formula & case & theory & remark & change in ionisation energy from the bare film (from the bulk band edge, mean of both faces) [eV] \\
\hline
a free-standing (110) film of 10 cation layers cut from rock salt (Fm-3m) MgO & 2×2 cell, with 2 × (O replaced by NH) on each face per 50 Å² cell & one-shot HSE06 on r2SCAN+rVV10 orbitals and geometries & not checked against measurements; sensitive to the arrangement of H & 0.17 \\
a free-standing (110) film of 8 cation layers cut from cubic (fluorite, Fm-3m) CeO2 & with 6 H2O taken up on each face per 42 Å² cell & one-shot HSE06 on r2SCAN+rVV10 orbitals and geometries & not checked against measurements; some molecules are loosely bound and turn easily; sensitive to the arrangement of H & 1.53 \\
polar o-phase (Pca21) Hf$_{0.5}$Zr$_{0.5}$O$_2$ (110) film with 8 layers of metal ions and vacuum on both sides & polar axis c, Hf and Zr in alternate planes, with 4 H2O taken up on each face per 37 Å² cell & one-shot HSE06 on r2SCAN+rVV10 orbitals and geometries & not checked against measurements; some molecules are loosely bound and turn easily; sensitive to the arrangement of H & 0.63 \\
isolated slab with 4 metal-atom layers built from bulk P21/c ZrO$_2$ in the (001) orientation & with 2 H2O taken up on each face per 27 Å² cell & one-shot HSE06 on r2SCAN+rVV10 orbitals and geometries & not checked against measurements; sensitive to the arrangement of H & -1.26 \\
polar o-phase (Pca21) HfO$_2$ (101) film with 8 layers of metal ions and vacuum on both sides & polar axis c, with 2 × (O replaced by 2 F) on each face per 36 Å² cell & one-shot HSE06 on r2SCAN+rVV10 orbitals and geometries & not checked against measurements; it may have no barrier to the lower form; only metastable & 2.42 \\
unsupported (112) thin film of I41/amd anatase TiO$_2$ with a thickness of 6 metal-atom layers & with 1 × (O replaced by NH) on each face per 29 Å² cell & one-shot HSE06 on r2SCAN+rVV10 orbitals and geometries & not checked against measurements; sensitive to the arrangement of H & -0.99 \\
free-standing wz-AlN(11-20) (bulk space group P6_3mc, thickness of 10 cation layers) & with 3 HF taken up on each face per 27 Å² cell & one-shot HSE06 on r2SCAN+rVV10 orbitals and geometries & not checked against measurements; sensitive to the arrangement of H & 0.91 \\
free-standing wz-ZnO(11-20) (bulk space group P6_3mc, thickness of 10 cation layers) & with 1 H2O taken up on each face per 29 Å² cell & one-shot HSE06 on r2SCAN+rVV10 orbitals and geometries & not checked against measurements; sensitive to the arrangement of H & 0.09 \\